[r2SCAN] CuAgNaF5 (C2/c): electron density-of-states effective mass = 7.2 mₑ, CB effective density of states at 300 K = 4.8e+20 per cm³, E(next same-spin CB) − E(lowest CB) = 0.00 eV, effective mass of a hole (m*h) = 4.5 mₑ, density of states effective mass of holes = 5.6 mₑ, effective valence band density of states (300 K) = 3.3e+20 per cm³